OH-terminated amorphous HfO$_2$ (6.7 OH nm⁻²), reaction Hf(NMe2)4 → HfC8H24N4(H)* (in which the surface's O-H bond parts, with what it took from the surface in brackets; Hf(NMe2)4 = tetrakis(dimethylamido)hafnium) at a full inhibitor layer of (dimethylamino)dimethyl(3,3,3-trifluoropropyl)silane (bound by SiMe2(C2H4CF3)(NMe2) + H* → SiC5H10F3* + C2H7N; 1.7 per nm²), 1.19 nm² cell, gas at 10 Pa by transition-state theory on rev-vdW-DF2//r²SCAN+rVV10 (remark: not checked against measurements; one patch of a glass that a learned potential made; with estimated vibrations) -> log10 of the rate constant from the adsorbed state in s⁻¹ at 250 °C 3.4
bare TiN(100) slab, MoCl5 adsorbed on a full inhibitor layer of butanoic acid (bound by nPrCOOH → C4H7O2* + ½ H2; 5.6 per nm²), less one molecule per cell,, 1.78 nm² cell by transition-state theory on r²SCAN+rVV10 (remark: not checked against measurements; it binds more strongly between the inhibitors; the adsorbed precursor is ionized, so this holds only at about one per cell; with estimated vibrations) -> log10(ν$_{des}$ / s⁻¹) for desorption of the intact molecule at 400 °C 16.8
amorphous SiO2 with 4.1 OH per nm², SiH2I2 adsorbed on a full inhibitor layer of (dimethylamino)trimethylsilane (bound by SiMe3(NMe2) + H* → SiC3H9* + C2H7N; 2.8 per nm²), 1.45 nm² cell, gas at 10 Pa by transition-state theory on ωB97M-V//r²SCAN+rVV10 (remark: not checked against measurements; one patch of a glass that a learned potential made; the slab has a lower form; with estimated vibrations) -> log₁₀ of the equilibrium fractional surface coverage of the undissociated molecule at 400 °C, reactions excluded -10.1
Ru(0001), with a quarter layer of O in hcp hollows (2×2), reaction MoCl5 → MoCl4* + Cl*, 1.01 nm² cell by rev-vdW-DF2//r²SCAN+rVV10 (remark: not checked against measurements) -> annealed-surface reaction energy, separated reactants to adsorbed products -4.00 eV
bare Cu(111) slab, reaction [C2H3O2]* + Ru(PhEt)(Et-chd) → [C2H3O2]Ru(PhEt)* + Et-chd (Ru(PhEt)(Et-chd) = (1-ethyl-1,4-cyclohexadiene)(ethylbenzene)ruthenium) at a full inhibitor layer of acetic acid (bound by AcOH → C2H3O2* + ½ H2; 6.7 per nm²), 1.48 nm² cell by optB88-vdW//r²SCAN+rVV10 (remark: not checked against measurements) -> reaction energy to the fully separated products, referenced to the separated reactants 1.34 eV
W(110), with half a layer of O in threefold hollows (2×1), reaction HfCl4 → HfCl3* + Cl* at a full inhibitor layer of aniline (bound by aniline → C6H6N* + ½ H2; 3.5 per nm²), 1.70 nm² cell by r²SCAN+rVV10 -> q$_B$(reacting W, TS) from Bader charge analysis 0.38 e, q$_B$(reacting O, TS) from Bader charge analysis -1.29 e, q$_B$(reacting Hf, TS) from Bader charge analysis 2.44 e, q$_B$(reacting Cl, TS) from Bader charge analysis -0.62 e